Calculated properties

Task: estimate the TM result for Sc6Zn6SnPb2 (C2/m, No. 12).
Answer: density of states N(E) averaged over approximately EF ± 0.4 eV 0.721 states/eV per atom

Task: estimate the SOGGA result for NbCo2 (I41/amd, No. 141).
Answer: density of states N(E) averaged over approximately EF ± 0.4 eV 0.743 states/eV per atom

Q: What does rev-vdW-DF2 give for Mo3PtS7Te (Pm) (-1.2% uniaxial strain along [100]) (remark: doubtful: the average over energy may be far from the value at the Fermi level itself, and can even change the other way)?
A: The density of states N(E) averaged over approximately EF ± 0.4 eV is 0.164 states/eV per atom.

Task: estimate the r²SCAN result for In3N2Sb (P31m, No. 157) (+1% uniaxial strain parallel to [0001]).
Answer: density of states N(E) averaged over approximately EF ± 0.4 eV 0.202 states/eV per atom, strain energy 0.872 meV atom⁻¹ and stress along the uniaxial loading direction (positive for tension) 1.266 GPa

Q: What does GGA-PBEsol give for Ti2Co2SiGe (Pm, No. 6) (Pm atomic arrangement with 42% mixed pairs)?
A: The density of states N(E) averaged over approximately EF ± 0.4 eV is 0.768 states/eV per atom and the energy relative to the Pmc21 ordering with 25% unlike pairs is 0.151 meV atom⁻¹.

Task: estimate the vdW-DF-C09 result for CuInSe2 (C2/m, No. 12).
Answer: density of states N(E) averaged over approximately EF ± 0.4 eV 0.343 states/eV per atom

Task: estimate the HISS result for SiTe2 (Pa-3, No. 205) (-1.6% uniaxial strain parallel to [111]).
Answer: density of states N(E) averaged over approximately EF ± 0.4 eV 0.432 states/eV per atom

Q: What does r²SCAN give for NiIn5 (I4/mcm, No. 140) (+1.5% (001) biaxial strain, out-of-plane dimension fixed)?
A: The density of states N(E) averaged over approximately EF ± 0.4 eV is 0.332 states/eV per atom, the strain energy is 3.496 meV atom⁻¹ and the average in-plane normal stress (+ tensile, − compressive) is 1.675 GPa.

Task: estimate the GFN1-xTB (tight binding) result for NbW3S7Se (P3m1) (remark: doubtful: it relaxed to a cell whose proportions differ from the given one's by over 8%).
Answer: density of states N(E) averaged over approximately EF ± 0.4 eV 0.333 states/eV per atom

Task: estimate the optB86b-vdW result for Cr4BC (P4/mbm).
Answer: density of states N(E) averaged over approximately EF ± 0.4 eV 0.860 states/eV per atom

Task: estimate the GGA-PBEsol result for NbVNi4 (Pmmn, No. 59).
Answer: density of states N(E) averaged over approximately EF ± 0.4 eV 0.832 states/eV per atom

Task: estimate the vdW-DF-cx result for SrPtIn (Pnma, No. 62).
Answer: density of states N(E) averaged over approximately EF ± 0.4 eV 0.511 states/eV per atom